Compound & Case & Method & Remark & Final-state energy on the reaction path, measured from the unreacted neutral site and isolated NH$_3$ [eV] \\
\hline
near-interface V_O for SiO$_2$ on the polar c-plane faces of 4H-SiC & 5.2 Å into the amorphous SiO2 from interface 1, the Si face, (0001), of 4H-SiC against SiO2, total charge 0, reaction: Si-Si + NH3 → Si-NH2 + H-Si & RPBE & one path at one site in one model; an end point may not be fully relaxed; not checked against measurements & -0.21 \\